Calculations on Ag6AsPO8 (#195) with PBEsol yield an energy of mixing from Ag3PO4 and Ag3AsO4 in the P-43n structure of 3.019 meV/atom.